1. cinnabar (HgS) [P3$_2$21, #154], -4.5% biaxial strain in the (10-10) plane, other dimensions held: MACE-MPA-0+D3(BJ) (machine-learned potential) strain energy 25.78 meV atom⁻¹, avg. in-plane stress (+ = tension) -4.435 GPa
2. InGa$_3$NP$_2$As [Pmm2, #25], -1.5% biaxial strain in the (001) plane: MACE-MPA-0 (machine-learned potential) strain energy 2.833 meV atom⁻¹, avg. in-plane stress (+ = tension) -1.509 GPa
3. BaTiAs2 [P63/mmc], +2.4% biaxial strain in the (0001) plane: SevenNet-0 (machine-learned potential) strain energy 6.204 meV atom⁻¹, avg. in-plane stress (+ = tension) 1.607 GPa
4. CsTlIn$_2$I$_4$ [P2/m, #10], -0.5% uniaxial strain along [010]: DFT-PBEsol strain energy 0.028 meV atom⁻¹, axial stress under uniaxial loading (tensile positive) -0.041 GPa
5. NbRu$_2$Pt [P4/mmm, #123], +3.38% shear strain between [100] and [001]: PET-OMat-S (machine-learned potential) strain energy 10.58 meV atom⁻¹, shear stress τ 6.611 GPa
6. Ge2Si [I41/amd], -1% biaxial strain in the (110) plane: DFT-PBEsol strain energy 2.017 meV atom⁻¹, avg. in-plane stress (+ = tension) -1.487 GPa
7. AgAlSe$_2$ [P$\bar{4}$m2, #115], +2.4% biaxial strain in the (001) plane: PBEsol+D3(BJ) strain energy 4.415 meV atom⁻¹, avg. in-plane stress (+ = tension) 1.288 GPa
8. gamma-InSe [R3m, #160], +2.4% biaxial strain in the (0001) plane: r2SCAN+D3(BJ) strain energy 8.430 meV atom⁻¹, avg. in-plane stress (+ = tension) 1.866 GPa